Formula  Case  Functional  Remark  Result
dissociation of adsorbed HCOOH into adsorbed HCO and OH on Rh(111) with 1.3 cyclopentadienyl (Cp) per nm² already adsorbed  1.57 nm² cell  rev-vdW-DF2  this method missed its lab check on clean surfaces' barriers  intrinsic activation energy of the surface step, from the adsorbed reactant 0.28 eV; reverse Ea relative to isolated adsorbed products 0.47 eV
the reaction Ir(acac)(CO)2* → Ir(acac)(CO)* + CO* on Ir(111) precovered with 5.6 CO per nm²  1.61 nm² cell, acac: acetylacetonate  RPBE//rev-vdW-DF2  the reactant is unbound in this method, so this means little  intrinsic activation energy of the surface step, from the adsorbed reactant 0.62 eV
O₂(ads) → 2 O(ads) on Ru(0001) covered with 9.8 CO nm⁻²  1.02 nm² cell  RPBE//rev-vdW-DF2  -  intrinsic activation energy of the surface step, from the adsorbed reactant 0.13 eV; reverse Ea relative to isolated adsorbed products 3.28 eV
reaction Mo((CH₃)₃CN)2(N(CH₃)₂)2* → Mo((CH₃)₃CN)2(CH₃NCH₂)(N(CH₃)₂)* + H* on Mo(110) precovered with 14.3 Si per nm²  1.75 nm² cell  RPBE//rev-vdW-DF2  an adsorbed state may be short-lived; the reactant is unbound in this method, so this means little  intrinsic activation energy of the surface step, from the adsorbed reactant 1.87 eV